First-principles data

S-doped GaAs (F-43m, 6.25% of As sites substituted, 1.4×10²¹ cm⁻³), periodically repeated neutral dopants, lattice constants fixed at the undoped r2SCAN values / r2SCAN meta-GGA (remark: not checked against measurements) / SOC-induced change in E_F − E_CBM (undoped host, rigid-band approximation, same electron concentration) -0.001 eV
bulk GaAs (F-43m) in which 3.12% of the arsenic sites are occupied by sulfur (impurity density 6.9×10²⁰ cm⁻³), periodically repeated neutral dopants, lattice constants fixed at the undoped r2SCAN values / r2SCAN meta-GGA (remark: not checked against measurements) / SOC-induced change in E_F − E_CBM (undoped host, rigid-band approximation, same electron concentration) -0.001 eV
Nb-substituted 2H-MoTe2 (P63/mmc, 3.12% of Mo replaced, N_Nb = 4.1×10²⁰ cm⁻³), neutral impurities arranged periodically in the bulk layered host, at the pure host's r2SCAN+rVV10 lattice constants / r2SCAN on r2SCAN+rVV10 geometries (remark: not checked against measurements) / change in Fermi level penetration into the valence band caused by the spin–orbit interaction (undoped host, rigid-band model, matched hole concentration) -0.017 eV
Cl-doped β-Ga2O3 (C2/m, 5.56% of O sites substituted, 3.2×10²¹ cm⁻³), periodic array of neutral dopants, site beside 3 Ga (1 of them tetrahedral), at the undoped r2SCAN lattice / r2SCAN meta-GGA (remark: not checked against measurements) / SOC-induced change in E_F − E_CBM (undoped host, rigid-band approximation, same electron concentration) 0.000 eV
2H-MoSe2 (P63/mmc) with V on 3.12% of the Mo sites (5.0×10²⁰ cm⁻³), bulk layered crystal, periodic array of neutral dopants, at the undoped r2SCAN+rVV10 lattice / r2SCAN on r2SCAN+rVV10 geometries (remark: not checked against measurements) / change in Fermi level penetration into the valence band caused by the spin–orbit interaction (undoped host, rigid-band model, matched hole concentration) 0.002 eV
cubic SiC (3C, F-43m) doped with 7.6×10²⁰ cm⁻³ As (1.56% of the C sites), periodically repeated neutral dopants, lattice constants fixed at the undoped r2SCAN values / r2SCAN meta-GGA (remark: not checked against measurements) / SOC-induced change in E_F − E_CBM (undoped host, rigid-band approximation, same electron concentration) 0.000 eV
Nb-substituted 2H-MoSe2 (P63/mmc, 3.12% of Mo replaced, N_Nb = 5.0×10²⁰ cm⁻³), neutral impurities arranged periodically in the bulk layered host, at the pure host's r2SCAN+rVV10 lattice constants / r2SCAN on r2SCAN+rVV10 geometries (remark: not checked against measurements) / change in Fermi level penetration into the valence band caused by the spin–orbit interaction (undoped host, rigid-band model, matched hole concentration) 0.002 eV
In2O3 (space group Ia-3) with 6.25% of the In atoms replaced by W (1.9×10²¹ cm⁻³), periodic array of neutral dopants, site beside 6 O, at the undoped r2SCAN lattice, site symmetry 2 / r2SCAN meta-GGA (remark: not checked against measurements; another form is close in energy, and other methods may prefer it) / SOC-induced change in E_F − E_CBM (undoped host, rigid-band approximation, same electron concentration) -0.002 eV
GaN (P63mc) with Si on 6.25% of the Ga sites (2.7×10²¹ cm⁻³), periodic array of neutral dopants, at the undoped r2SCAN lattice / r2SCAN meta-GGA (remark: not checked against measurements) / SOC-induced change in E_F − E_CBM (undoped host, rigid-band approximation, same electron concentration) -0.001 eV
β-Ga2O3 (C2/m) with Cl on 1.67% of the O sites (9.5×10²⁰ cm⁻³), periodic array of neutral dopants, site beside 3 Ga (1 of them tetrahedral), at the undoped r2SCAN lattice / r2SCAN meta-GGA (remark: not checked against measurements) / SOC-induced change in E_F − E_CBM (undoped host, rigid-band approximation, same electron concentration) 0.000 eV
In2O3 (space group Ia-3) with 6.25% of the In atoms replaced by Si (1.9×10²¹ cm⁻³), periodic array of neutral dopants, site beside 6 O, at the undoped r2SCAN lattice, site symmetry -3 / r2SCAN meta-GGA (remark: not checked against measurements; another form is close in energy, and other methods may prefer it) / SOC-induced change in E_F − E_CBM (undoped host, rigid-band approximation, same electron concentration) -0.002 eV
In2O3 (space group Ia-3) with 6.25% of the In atoms replaced by Sn (1.9×10²¹ cm⁻³), periodic array of neutral dopants, site beside 6 O, at the undoped r2SCAN lattice, site symmetry -3 / r2SCAN meta-GGA (remark: not checked against measurements; another form is close in energy, and other methods may prefer it) / SOC-induced change in E_F − E_CBM (undoped host, rigid-band approximation, same electron concentration) -0.002 eV
bulk SiGe (F-43m) in which 1.56% of the silicon sites are occupied by indium (impurity density 3.7×10²⁰ cm⁻³), long-range-ordered alloy, regularly spaced neutral dopants, constrained to the pristine r2SCAN cell / r2SCAN meta-GGA (remark: not checked against measurements) / change in Fermi level penetration into the valence band caused by the spin–orbit interaction (undoped host, rigid-band model, matched hole concentration) 0.053 eV
cubic SiC (3C, F-43m) with 3.7% of the silicon atoms replaced by antimony (1.8×10²¹ cm⁻³), periodically repeated neutral dopants, lattice constants fixed at the undoped r2SCAN values / r2SCAN meta-GGA (remark: not checked against measurements) / SOC-induced change in E_F − E_CBM (undoped host, rigid-band approximation, same electron concentration) 0.000 eV
SnO2:Sb (P42/mnm, 6.25% of the Sn sublattice, [Sb] = 1.7×10²¹ cm⁻³), periodically repeated neutral dopants, lattice constants fixed at the undoped r2SCAN values / r2SCAN meta-GGA (remark: not checked against measurements) / SOC-induced change in E_F − E_CBM (undoped host, rigid-band approximation, same electron concentration) -0.001 eV
InAs (F-43m) with Sn on 6.25% of the In sites (1.1×10²¹ cm⁻³), periodic array of neutral dopants, at the undoped r2SCAN+rVV10 lattice / r2SCAN meta-GGA (remark: not checked against measurements) / SOC-induced change in E_F − E_CBM (undoped host, rigid-band approximation, same electron concentration) -0.004 eV